Computed values

Be-doped wurtzite ZnO with Be on 25% of cation sites, (0001)-oriented film at -1% epitaxial strain, biaxial, one Zn₃₆Be₁₂O₄₈ special quasirandom structure, uniform switching through the hexagonal layered (h-BN-type) phase by r²SCAN+rVV10 => mean distance moved by the anions relative to the cations 1.246 angstrom, anion effective charge Z_eff averaged over its displacement -1.97 e